First-principles data

CuAl2 (I4/mcm), randomly placed Ti atoms on Al sites, 11.9 per 100 lattice sites, or 18% of the Al sites; DFT (PBEsol); closest Ti···Ti contact 2.54 Å; closest Ti···Cu contact 2.52 Å; closest Ti···Al contact 2.63 Å; closest Cu···Cu contact 2.34 Å; closest Cu···Al contact 2.40 Å; closest Al···Al contact 2.58 Å
NH₃-assisted hydrolysis of the Si-H bond in Si(GeH₃)₃-H, a SiGe cluster model, in water, 3 additional explicit water molecules, 1 M etchant, associative mechanism; LC-ωPBE-D3(BJ)/SMD//B3LYP-D4 (remark: this method missed its lab check); Gibbs free energy barrier at 25 °C (largest rise from the reactants or any preceding minimum) 105.9 kJ/mol; log10 of the Eyring rate constant per bond (s⁻¹) at 25 °C and 1 M etchant -5.8
reaction Hf(CH3)Cp2* → HfCp2* + CH3* on Si-terminated HfSi(210) (axes b < c < a); harmonic transition-state theory on r2SCAN+rVV10//rev-vdW-DF2 (remark: the same calculation in rev-vdW-DF2 missed its lab check on barriers); lg(k_fwd/s⁻¹) at 200 °C 1.9; lg(k_fwd/s⁻¹) at 300 °C 4.0; lg(k_fwd/s⁻¹) at 400 °C 5.4; common logarithm of the rate constant of the back reaction in s⁻¹ per site, at 300 °C and unit coverages 11.5
zirconium(IV) carbide (ZrC) (Fm3̄m), point defect Sb_C, element-rich limits at μ_i = μ_i(pure element) or where a vacancy formation energy reaches zero, other compounds neglected; optB86b-vdW on r2SCAN geometries (remark: not checked against measurements); Sb impurity formation energy in the Zr-rich limit, referenced to bulk Sb 3.91 eV; Sb impurity formation energy in the C-rich limit, referenced to bulk Sb 5.10 eV
aminated m-HfO₂(001) (3.8 μ-NH₂ nm⁻², 3.8 μ-OH nm⁻²), N atom (in F2N; bonded to 2 F, and to N of the surface) of reacted NF3 (split into F2N (on N) and F (on Hf)), adsorbed at a surface density of 0.95 × 10¹⁴ per cm²; HSE06 ΔSCF on r2SCAN+rVV10 geometries (remark: not checked against measurements; the surface is metastable, as it has a lower form; other products may be lower; less sure, as electrons probably drifted into a level that the hole pulls down); ΔBE(N 1s) vs. gas-phase NF₃ (reference N bonded to 3 F) -4.15 eV
a bilayer of GaSe-type GaInTe2 (Te-Ga-In-Te from the bottom) in AbbA BaaB stacking, sites lettered from the bottom, anions in capitals; HSE06 on r2SCAN+rVV10 geometries (remark: not checked against measurements); calculated E_gap 1.52 eV
Ge_Ga substitutional defect near the Si₃N₄/GaN interface, polar-face model, 3.2 Å deep in GaN, interface 1, Ga-face (0001) GaN/Si₃N₄; HISS (remark: one site in one model; the same calculation in HSE06 missed its lab check); thermodynamic charge-state transition energy (+1/-1) from the valence band top of GaN 3.87 eV
WF₆ adsorbed on GaN(0001) with 3/4 ML Cl (three Cl per four top Ga atoms), non-dissociative adsorption, θ = 0.95 nm⁻²; r2SCAN+rVV10 (remark: not checked against measurements; the slab has an unscreened polarization field); adsorption energy, negative when adsorption is favourable -0.26 eV
bare (0001) surface of θ-TaN ending in an Ta layer, ordered monolayer of the phosphonic acid C6H7O3P (R-PO(OH)2 → RPO3H* + ½ H2, R = phenyl), 3.84 molecules/nm², 2 per cell; rev-vdW-DF2 (remark: not every molecule is bonded to the surface; a ring has leant over, and binds through its carbons; a proton has passed between the heads, so the equation gives their average form); mean number of adsorbate–substrate bonds 6 per molecule; mean bond length between adsorbate O and surface Ta 2.00 Å; mean bond length between adsorbate C and surface Ta 2.43 Å
amorphous In₂O₃, O atom (neighbours In at 2.07 Å (which has 4 O), In at 2.11 Å (5 O), In at 2.14 Å (5 O); 2.1 Å from the defect) at an O vacancy (charge +2; the missing O was bonded to 4 In; nearest metals In at 2.2 Å, In at 2.6 Å, In at 2.7 Å, In at 2.8 Å and In at 3.6 Å); r2SCAN meta-GGA (remark: not checked against measurements; a learned potential made the glass; includes a lasting rearrangement of the glass; without the cell's charged background, about 0.2 eV higher per unit of positive charge; with the core hole its sign may differ); initial-state contribution to the O 1s binding energy shift from the average over O atoms in the defect-free film 0.56 eV; initial-state ΔBE(O 1s) vs. the same atom without the defect 0.74 eV
interstitial-type O defect near the boundary of non-crystalline HfO₂ on non-crystalline InGaZn₄O₇, in a-InGaZn₄O₇, 5.1 Å from interface 2, bonded to 2 Ga + 2 Zn for q = 0 and 2 Ga + 2 Zn for q = -2; HSE06 hybrid DFT (remark: one site in one model; the defect moves or rebonds away from this site); net spin moment of the cell at charge 0 0.00 μB; nearest-neighbor distance of the O atom, to Ga, charge state 0 1.915 Å; IAO partial charge on O (charge state 0) -0.98 e
dissociation of adsorbed SiH₃Cl into SiH₃* and Cl* on the Ru/Si-terminated (110) surface of CsCl-type RuSi at a Cl precoverage of 7.2 nm⁻², A = 0.97 nm²; r2SCAN+rVV10//rev-vdW-DF2 (remark: the same calculation in rev-vdW-DF2 missed its lab check on clean surfaces' barriers; the saddle has no imaginary mode on a rigid slab; the surface itself rearranges; the layer rearranges into a higher form than its reference, and a lower one may exist); reverse barrier referenced to the products adsorbed separately 0.74 eV; transition-state energy referenced to the vapor-phase reactant 0.20 eV; ΔΔE_TS (covered − clean, each vs. gas phase) 1.22 eV
α-Al2O3 (R-3c), Mg on Al's site next to N on O's site, in its lowest form at each charge; r2SCAN meta-GGA (remark: the supercell may bias an open shell's anisotropy; not checked against measurements); change in formation energy per unit tensile biaxial strain in the (001) plane for charge state -1 with the Fermi level at the valence band maximum -272 meV/%; strain derivative of the defect formation energy for uniaxial stress along [100] (tensile strain positive), charge state -1, E_F at the VBM, minimum over defect orientations -106 meV/%; formation energy change per unit tensile strain under [100] uniaxial stress, highest value over orientations, q = -1, E_F at the valence band maximum -86 meV/%
elemental silicon-I, Al_Si–Oᵢ complex, charge +1, atom: Al with 1 O at 1.79 Å and 2 Si at 2.34 Å, part of the defect; r2SCAN ΔSCF (remark: such values missed their lab check, which had only other elements; one k-point can split like atoms by about 0.3 eV; less sure, as charge may have moved towards the hole); Al 2p core-level shift with respect to Al_Si in the -1 charge state 2.36 eV; final-state contribution to the Al 2p core-level shift relative to Al on the Si site in charge state -1 0.19 eV
Ti substituting for Mo at the (211) twin boundary in C11b MoSi₂, Γ = 1/0.85 atoms/nm²; RPBE (remark: not checked against measurements); minimum segregation energy over all sites, relative to a substitutional site in bulk MoSi₂ (negative if bound) -0.50 eV
Te-substituted BP (F-43m, 1.56% Te occupancy on the P site, 6.7×10²⁰ cm⁻³), without spin-orbit coupling, periodic arrangement of neutral dopant atoms, undoped bulk r2SCAN cell dimensions; TASK on r2SCAN geometries (remark: not checked against measurements); VBM energy of the doped crystal relative to the pristine VBM, after alignment at the host cores -0.025 eV; fraction of spectral weight preserved at the valence band edge 99 %; proportion of the VBM wavefunction residing on Te 1.1 %; doping-induced conduction band edge shift (aligned at the host cores) -0.061 eV; band-unfolding weight of the CBM state 99 %; CBM weight on Te 2.9 %